Computed values

Calculations on the (11$\bar{2}$0) surface plane of BaPbSSe (R3m) (9.0 Å thick) with SevenNet-0 (machine-learned potential) yield a specific surface energy of 0.3 J/m2. Calculations on the (111) surface plane of AuCu3-type Sn$_{3}$Y (8.0 Å thick) with WC (remark: doubtful: it includes the strain energy of another functional's geometry) yield a specific surface energy of 0.6 J/m2.